First-principles data

Nb2O5 (niobia) in Pbam, no. 55, (110) surface by r2SCAN+rVV10 (remark: about 0.8 eV more on a face of like energy) -> ionization potential (semilocal DFT) 6.68 eV, electron affinity χ from a semilocal functional 4.61 eV; vs lab value: Nb2O5 (phase not stated): ionisation energy 7.79 eV, electron affinity 4.25 eV
Ti3GaN in Cmcm, no. 63 by DFT-r2SCAN -> cell volume per atom 13.6 Å^3/atom
BaCu2O4 in P4/mnc by r2SCAN+rVV10 -> bulk modulus B 67 GPa
L12 titanium trialuminide(111) slab by DFT-PBEsol -> surface energy γ 1.13 J m-2
ZrSiSe (zirconium silicon selenide) in P4/nmm, no. 129 by r2SCAN+rVV10 -> ΔHf -1.24 eV atom⁻¹
YMgScO4 in Pnma by DFT-r2SCAN -> shear modulus G 96 GPa, Young's modulus E 241 GPa
Li2SrBr4 in Imma, no. 74 by r2SCAN+U ΔSCF, scaled to measurement -> position of the lowest-energy 4f-5d absorption band of Eu(II) 2.88 eV, 5d → 4f emission energy Eem of Eu²⁺ 2.51 eV
La2CdAsP3 in P21 by DFT-r2SCAN -> ΔHf -1.08 eV atom⁻¹
omega-phase titanium by DFT-r2SCAN -> ρ 4.64 g/cm3, E_hull (compound itself excluded from the hull) -1 meV per atom, atomisation energy per atom 4.69 eV atom⁻¹, D(EF) 0.72 per eV per atom; vs lab value: Ti (P63/mmc): density 4540 kg/m³, or 4.54 g/cm³ (at STP), cohesive energy 473 kJ/mol (298 K)
La7Nb16N32 in Pm, no. 6 by DFT-r2SCAN -> total magnetic moment per atom 0.00 Bohr magnetons per atom
MgZr2O5 in Cmcm by DFT-HSE06 -> theoretical smallest direct band-gap energy Eg,dir 6.23 eV, ρ 4.44 g/cm3, E_hull (compound itself excluded from the hull) 32 meV per atom
Ta5O8 in P4/m by r2SCAN+rVV10 -> Wulff-shape surface energy Σγ_hkl A_hkl/ΣA_hkl 1.15 J m-2, area fraction of the dominant facet family in the Wulff shape 64 %, flatness of the equilibrium crystal habit 1, particle elongation (Gibbs–Wulff construction) 1.51, sphericity (Wulff construction) 0.85, ΔEf (5 nm particle) -2.521 eV atom⁻¹